When GeLa$_2$Mn$_2$Si (No. 99) is calculated with r2SCAN, the modulus of the germanium nuclear quadrupole coupling e²Qq/h is 14.1 MHz, the Ge NQR frequency ν$_{NQR}$ (highest line) is 2.34 MHz, the electric field gradient V$_{zz}$ at Si is 0.72 ×10²¹ V/m² and the η of the EFG at Si is 0.00. We ran r2SCAN on AuIn$_7$Sr$_2$ (No. 115) and found that its modulus of the gold nuclear quadrupole coupling e²Qq/h is 165 MHz and its Au NQR frequency ν$_{NQR}$ (highest line) is 82.7 MHz. We ran r2SCAN+U+rVV10 on Cl$_6$IrNi (No. 163) and found that its modulus of the iridium nuclear quadrupole coupling e²Qq/h is 62.0 MHz and its Ir NQR frequency ν$_{NQR}$ (highest line) is 31.0 MHz. We ran r2SCAN on CdH$_6$K$_2$Os (No. 164) and found that its modulus of the osmium nuclear quadrupole coupling e²Qq/h is 385 MHz and its Os NQR frequency ν$_{NQR}$ (highest line) is 193 MHz. We ran r2SCAN on CuLa$_2$Sc (No. 99) and found that its modulus of the copper nuclear quadrupole coupling e²Qq/h is 4.39 MHz and its Cu NQR frequency ν$_{NQR}$ (highest line) is 2.20 MHz. When CaGaIr (No. 74) is calculated with r2SCAN, the modulus of the iridium nuclear quadrupole coupling e²Qq/h is 521 MHz and the Ir NQR frequency ν$_{NQR}$ (highest line) is 273 MHz. We ran r2SCAN on HgLi$_2$O$_2$ (No. 139) and found that its modulus of the mercury nuclear quadrupole coupling e²Qq/h is 705 MHz and its Hg NQR frequency ν$_{NQR}$ (highest line) is 353 MHz. We ran r2SCAN+rVV10 on BaIrLa (No. 164) and found that its modulus of the lanthanum nuclear quadrupole coupling e²Qq/h is 9.94 MHz, its La NQR frequency ν$_{NQR}$ (highest line) is 2.13 MHz, its electric field gradient V$_{zz}$ at Ir is -16.2 ×10²¹ V/m², its η of the EFG at Ir is 0.00, its modulus of the iridium nuclear quadrupole coupling e²Qq/h is 319 MHz and its Ir NQR frequency ν$_{NQR}$ (highest line) is 160 MHz. We ran r2SCAN on KIrTeO6 (Imma) and found that its modulus of the iridium nuclear quadrupole coupling e²Qq/h is 601 MHz and its Ir NQR frequency ν$_{NQR}$ (highest line) is 303 MHz. We ran r2SCAN on IrNi$_2$Pd (No. 123) and found that its modulus of the iridium nuclear quadrupole coupling e²Qq/h is 141 MHz and its Ir NQR frequency ν$_{NQR}$ (highest line) is 70.3 MHz. When IrRuS$_4$ (No. 14) is calculated with r2SCAN, the modulus of the iridium nuclear quadrupole coupling e²Qq/h is 109 MHz and the Ir NQR frequency ν$_{NQR}$ (highest line) is 57.2 MHz. We ran r2SCAN+rVV10 on Cl$_5$Cs$_2$HgNa (No. 36) and found that its modulus of the mercury nuclear quadrupole coupling e²Qq/h is 233 MHz and its Hg NQR frequency ν$_{NQR}$ (highest line) is 124 MHz.